## TaW2Mo2C5 [P3m1]
DFT-LDA results
remark: doubtful: it includes the strain energy of another functional's geometry
ΔHf: -0.23 eV per atom

## ordered Mg0.5Zn0.25Cd0.25O [I-4]
DFT (PBEsol) results
ΔHf: -1.93 eV per atom